atomic Cl adsorbed on bare bixbyite Y2O3(111), 0.52/nm² coverage by r2SCAN+rVV10 (remark: the gap nearly closes, so it's sensitive to the cell and method) => adsorbate net charge from Bader analysis -0.82 e, adsorption-induced vacuum level shift 0.22 eV, adsorbate spin magnetic moment from Hirshfeld partitioning (absolute value) 0.00 Bohr magnetons
Y-doped layered hexagonal Al0.75Sc0.25N (16.7% of cation sites, layers held flat), epitaxial constraint: wurtzite-phase (0001), biaxial strain -1%, single quasirandom configuration, Al28Sc12Y8N48 by PBEsol (remark: not checked against measurements) => unit-cell edge length a 3.324 Å, unit-cell dimension along the c axis 4.624 Å
amorphous indium gallium zinc oxide with an atomic ratio of In:Ga:Zn = 2:1:2, Zn atom (bonded to 4 O; 3.81 Å from the defect) at an O vacancy holding one H (charge +1; as H on metal; the missing O was bonded to 1 In, 1 Ga and 1 Zn; nearest metals Ga at 1.8 Å, Zn at 1.9 Å, In at 2.2 Å, In at 3.5 Å and Ga at 3.5 Å) by r2SCAN (remark: such values missed their lab check; a learned potential made the glass; the sign means little, as η is near 1) => C_Q(⁶⁷Zn) 13.1 MHz, electric-field-gradient (EFG) asymmetry η 0.93
Sb-doped polar orthorhombic HfO2 (Pca2₁) with Sb on 18.8% of cation sites and charge-compensating vacancies on 4.69% of O sites, zero stress, one Hf26Sb6O61 special quasirandom structure (SQS) by HSE06 (remark: not checked against measurements) => ε_∞ (mean) 4.65
amorphous indium gallium zinc oxide with an atomic ratio of In:Ga:Zn = 1:4:1, Ga atom (bonded to 5 O; 2.39 Å from the defect) at an O vacancy holding one H (charge -1; as H on metal; the missing O was bonded to 3 Ga; nearest metals Ga at 1.8 Å, Ga at 2.2 Å, Ga at 2.4 Å, Ga at 2.8 Å and Zn at 3.2 Å) by LAK on r2SCAN geometries (remark: such values missed their lab check; a learned potential made the glass; it may ionize in a larger cell; metals trap two of the electrons, and in HSE06 such forms are almost never as stable as charge +1) => quadrupole interaction constant C_Q of the ⁷¹Ga nucleus 19.8 MHz
gaseous GaH3, name: gallium trihydride by PBE0-D3(BJ)//ωB97X-D3(BJ) (remark: not checked against measurements) => adiabatic IP (cation fragments into a weakly bound complex) 10.09 eV, electron affinity (vertical) 0.25 eV, adiabatic electron affinity 0.36 eV, vertical detachment energy of the anion 0.88 eV
indium phosphide, H_P center, neutral charge state, relaxed off-site H, interstitial-vacancy-like configuration by r2SCAN => H self-force constant along the softest principal axis 1.2 eV/Å², intermediate principal value of the onsite force-constant tensor Φ_ii of the hydrogen atom 1.6 eV/Å², on-site force constant of H along the stiffest direction 3.9 eV/Å²
decomposition of surface-bound BHCl2 to surface-bound BHCl and chlorine adatom on Mo(111) by harmonic transition-state theory on RPBE//rev-vdW-DF2 (remark: a reactant or product has no intact minimum; further bonds break past the saddle) => 200 °C forward rate constant, log10(k/s⁻¹) 12.2, 300 °C forward rate constant, log10(k/s⁻¹) 12.4, 400 °C forward rate constant, log10(k/s⁻¹) 12.5, log10 of the reaction probability per gas-surface collision at 300 °C 0.0
elementary step SiFCH3* + * → SiCH3* + F* on C54-TiSi2(111) with Si termination by rev-vdW-DF2 (remark: not checked against measurements) => ΔE_r (each adsorbed species calculated separately) 0.27 eV
amorphous Si3N4 with 4.3 NH2 and 4.3 NH per nm², RuO4 adsorbed on a full inhibitor layer of 1,2,4-triazole (bound by triazole + NH2* → C2H2N3* + NH3; 3.4 per nm²), 1.16 nm² cell by transition-state theory on r2SCAN+rVV10 (remark: not checked against measurements; one patch of a glass that a learned potential made; the slab has a lower form; with estimated vibrations) => Arrhenius activation energy of molecular desorption at 250 °C 0.57 eV, base-10 logarithm of the Arrhenius A factor for non-dissociative desorption in s⁻¹ at 250 °C 15.4, 150 °C rate constant for desorption as the intact molecule, as log10(k/s⁻¹) 8.6, 250 °C rate constant for desorption as the intact molecule, as log10(k/s⁻¹) 9.9, 350 °C rate constant for desorption as the intact molecule, as log10(k/s⁻¹) 10.8
substitutional nitrogen impurity (N_O) in amorphous In-Ga-Zn-O of composition In:Ga:Zn = 3:2:1, O site, d(In–O) = 2.08, 2.13, 2.27 Å in the defect-free cell by DD-PBE0 (remark: a learned potential made the glass; not checked against measurements, and a related check on crystals missed; one site in one model) => ΔE_rxn of O vacancy filling (½N2 reference, charge 0 → -1, E_F = E_C, negative when favored) 0.33 eV, ΔE_rxn of O vacancy filling (½N2 reference, charge +2 → -1, E_F = E_C, negative when favored) -0.97 eV
the second transition state in the aqueous cleavage of the Si-Ge bond of SiH2(OH)-Ge(SiH3)3 (a cluster model of SiGe) by HF2⁻, 3 further explicit waters, etchant at 1 mol/L, associative path; at this point: Si-Ge breaks by ωB97M-V/SMD//B3LYP-D4 (remark: the vibrations don't confirm a saddle) => bond order (Wiberg) of the Si–Ge linkage to the departing fragment 0.06, IAO net charge q(Si) of the central atom 1.43 e, leaving Ge atom charge (IAO) -0.61 e
an isolated pair of neutral Ne and Cd atoms, lowest electronic state found, the interaction energy over the bare nuclei's repulsion by scalar-relativistic r2SCAN (remark: not checked against measurements) => screening function of the repulsive pair potential at 1.1 Å 0.00891, screening function of the repulsive pair potential at 1.2 Å 0.00620, screening function of the repulsive pair potential at 1.3 Å 0.00430, screening function of the repulsive pair potential at 1.4 Å 0.00299, screening function of the repulsive pair potential at 1.5 Å 0.00209, screening function of the repulsive pair potential at 1.6 Å 0.00148
sphalerite-structure Ga0.75Sc0.25N:Y (8.33 at.% of cations), zero stress, one Ga32Sc12Y4N48 special quasirandom structure (SQS) by r2SCAN (remark: not checked against measurements) => relative energy (wurtzite phase = 0) 69.8 meV per formula unit
gas-phase reaction Zn(C2H5)(dmap) → Zn(C2H5) + dmap, dmap: 1-dimethylamino-2-propoxide by PBE0-D3(BJ) (remark: not checked against measurements) => ΔH_298K of reaction 378.2 kJ/mol, ΔS_rxn (298 K, 1 bar) 203 J/(mol K)
free pair of neutral barium and lutetium atoms, lowest potential curve found, separated-atom asymptote set to zero by scalar-relativistic Hartree-Fock (remark: not checked against measurements) => interaction potential at an internuclear distance of 2.6 Å 1.276 eV, interaction potential at an internuclear distance of 2.8 Å 0.363 eV